Simulation summary

Cs2PtH6 (No. 225); HSE; theoretical smallest direct gap 4.89 eV
TlAlS2 (No. 12); HSE; theoretical smallest direct gap 3.37 eV; density ρ 4.43 g/cm3; energy relative to competing phases 34 meV per atom